Calculated properties

the YbNiH3 (110) surface [#221] was studied in the study of a molecule's splitting in DFT (r²SCAN, on a path from the gas that only a learned potential relaxed) (remark: on the YbNiH side of (110)), where its barrier to splitting gaseous H2 in r2SCAN equals 0 eV.

Within r²SCAN+rVV10, Tl5Hg2I4Br5 [I4/mcm] is found to have an energy of formation of -0.73 eV per atom.

the AlB2-type yttrium disilicide (10-11) surface was studied in RPBE, where its adsorption energy of whole N2 in RPBE equals -0.11 eV.

Within hybrid DFT (HSE06), Rb3Ca2F7 [I4/mmm] is found to have a computed least direct gap of 8.29 eV.

Within DD-r²SCANH with spin-orbit coupling, ZnBeSe2 [#122] is found to have a computed band gap of 3.92 eV.

CaTaO4 [#2] was studied in hybrid DFT (HSE06), where its computed least direct gap equals 5.36 eV.

Within r²SCAN+rVV10, HoBiTe3 [R3m] is found to have an energy of formation of -0.94 eV per atom.

the YHf2B6 (10-13) surface [#191] was studied in DFT (r2SCAN), where its work function equals 3.73 eV.